First-principles data

| formula | symmetry | theory | electronic density of states at the Fermi level N(EF) [per eV per atom] |
|---|---|---|---|
| NbNi2Zn | No. 123 | r2SCAN | 0.56 |